Computed values

1. CaO2 in Immm: MACE-MPA-0 (machine-learned potential) softest optical mode frequency at q = 0 (negative if unstable) 218.6 cm-1
2. Ta2NbCN2 in No. 44: SevenNet-0 (machine-learned potential) softest optical mode frequency at q = 0 (negative if unstable) 80.34 cm-1
3. Zr3TaC2N2 in No. 166, -3% biaxial strain in the (0001) plane: r²SCAN softest optical mode frequency at q = 0 (negative if unstable) 115.3 cm-1
4. SiGe4C in P3m1, +0.75% uniaxial strain along [1-100]: r²SCAN softest optical mode frequency at q = 0 (negative if unstable) 69.81 cm-1
5. W2PtPd3 in No. 25: GGA-PBEsol softest optical mode frequency at q = 0 (negative if unstable) 79.61 cm-1, electron-phonon coupling strength λ 0.380, electron MFP at 300 K 6.403 nm
6. Ni2In in No. 227: MACE-MPA-0 (machine-learned potential) softest optical mode frequency at q = 0 (negative if unstable) 31.71 cm-1
7. WRu2Ni in No. 123, -2% uniaxial strain along [001]: HSE softest optical mode frequency at q = 0 (negative if unstable) 109.8 cm-1
8. hexagonal Mg3BN3, at 12 GPa: GGA-PBEsol softest optical mode frequency at q = 0 (negative if unstable) 18.26 cm-1
9. Nb3RuCN3 in No. 6: GGA-PBEsol softest optical mode frequency at q = 0 (negative if unstable) 91.28 cm-1
10. LiSrCuF6 in No. 149, +0.75% uniaxial strain along [1-100]: GGA-PBEsol softest optical mode frequency at q = 0 (negative if unstable) 84.12 cm-1
11. TaRu3Ge2 in P4/mmm, +1.6% uniaxial strain along [001], other dimensions held: GGA-PBEsol softest optical mode frequency at q = 0 (negative if unstable) 79.74 cm-1
12. TaV2N3 in No. 123: GGA-PBEsol softest optical mode frequency at q = 0 (negative if unstable) 21.91 cm-1